First-principles data

According to TM, sodium potassium bromide (NaK2Br3) (space group I4/mmm, tetragonal) has an electron effective mass of 0.37 m_e. At the r²SCAN+rVV10 level, potassium rubidium sulfide (KRbS) (space group P42/mmc, tetragonal) shows an electron effective mass of 0.36 m_e. According to SG4, Sc2S2Se (space group R-3m) has an electron effective mass of 0.81 m_e. According to rVV10, BrCl2I3Y2 (space group P1, triclinic) (remark: doubtful) has an electron effective mass of 1.22 m_e. According to r²SCAN+SOC, Mg4ZnS3Se2 (space group R3m) has an electron effective mass of 0.22 m_e. According to DFT (PBEsol), SrSb2HfO6 (space group R3) has an electron effective mass of 0.85 m_e. At the r2SCAN meta-GGA level, CsInTe (space group P3m1) shows an electron effective mass of 0.37 m_e. According to SCAN+rVV10, Rb2LaScS4 (space group P-3m1) has an electron effective mass of 0.77 m_e. According to TASK, yttrium scandium indium nitride (YSc2InN4) (space group Pmmm, orthorhombic) has an electron effective mass of 0.37 m_e. According to SCAN, lead cadmium tin selenide (Pb2CdSnSe4) (space group R3m, rhombohedral) (remark: doubtful) has an electron effective mass of 0.15 m_e. At the rVV10 level, Sn2Ge2STe3 (space group Pm) shows an electron effective mass of 0.22 m_e. According to DFT (PBEsol), NaCaP (space group F-43m) has an electron effective mass of 0.66 m_e. According to r2SCAN meta-GGA, Y2Ga2AlN5 (space group R-3m) has an electron effective mass of 0.37 m_e. At the GLLB-SC level, Sc2S2Te (space group Immm) shows an electron effective mass of 0.66 m_e. According to DFT (PBEsol), sodium calcium bismuth oxide (NaCa2BiO) (space group P4/mmm, tetragonal) has an electron effective mass of 0.12 m_e. At the DFT-LDA level, Ga2GeO4 (space group Ama2, orthorhombic) shows an electron effective mass of 1.03 m_e.